## Ga2AsSb(001) with a Sc5Sn3 overlayer
r2SCAN with HSE06 band edges results
remark: this method failed its lab check
Schottky barrier height for electrons: -0.06 eV
Schottky barrier height for holes: 0.47 eV

## 3C-SiC(100) with a Zr2Ga overlayer
r2SCAN with HSE06 band edges results
remark: this method failed its lab check
Schottky barrier height for electrons: 0.38 eV
Schottky barrier height for holes: 1.84 eV

## P21/c MoO2(10-1) on F-43m AlSb(110)
r2SCAN+rVV10 results
remark: this method failed a lab check: work of separation
work of separation: 1.27 J m-2

## TiN(001)/Mg2SiO4(100) (olivine type) stack
r2SCAN+rVV10 with HSE06 band edges results
Schottky barrier height for electrons: 2.08 eV

## Fe(110) on Bi2O3(010) (bismite structure)
r2SCAN+rVV10 results
remark: this method failed a lab check: a work of adhesion's change between two substrates
work of separation: 1.31 J m-2
work of adhesion (capped at twice the metal surface energy): 1.31 J m-2
Young's contact angle: 123 deg

## PtAs2(100)/BaZrO3(100) junction
r2SCAN+rVV10 results
work of separation: 0.81 J m-2
shortest interfacial contact distance: 1.85 Å
interface dipole: 1.90 eV

## ZnO(0001)A/InGaO3(0001) junction
r2SCAN+rVV10 results
work of separation: 1.79 J m-2
shortest interfacial contact distance: 1.80 Å
interface dipole: -0.12 eV

## Cd-for-Ga or Cd-for-In substitution at the heterointerface of In0.25Ga0.75As on (001)-oriented GaAs, 1.56×10¹⁴ per cm²
DFT-r2SCAN results
energy at the Ga site in bulk In0.25Ga0.75As relative to the main interface site: -0.06 eV